{"formula": "nickel disilicide", "sg": "Fm-3m", "case": "vacancy-assisted Cd migration, on the Si sublattice, in a pair with one Si vacancy", "xc": "r2SCAN meta-GGA", "net atomic charge of Cd from Bader analysis, lowest-energy state [e]": 0.28, "magnetic moment of Cd in the lowest-energy state [μ_B]": 0, "defect relaxation volume in the ground state [Å3]": -2.8, "shortest Cd-Ni distance in the lowest-energy state [Å]": 2.50, "shortest Cd-Si distance in the lowest-energy state [Å]": 2.71}
{"formula": "divanadium nitride", "sg": "P-31m", "case": "Cd substituting for vanadium (Cd_V)", "xc": "r2SCAN meta-GGA", "Bader charge on Cd [e]": 0.16, "μ(Cd) [μ_B]": 0, "V_rel [Å3]": 7.7, "shortest Cd-N interatomic distance [Å]": 2.21, "shortest Cd-V interatomic distance [Å]": 2.69}
{"formula": "zirconium monocarbide", "sg": "Fm-3m", "case": "vacancy-assisted Cd migration, on the Zr sublattice, in a pair with one Zr vacancy", "xc": "r2SCAN meta-GGA", "q_Bader(Cd) at the transition state [e]": 0.65, "transition-state cadmium magnetic moment [μ_B]": 0, "saddle-point relaxation volume [Å3]": 5.5, "d_min(Cd-C) at the TS [Å]": 2.36}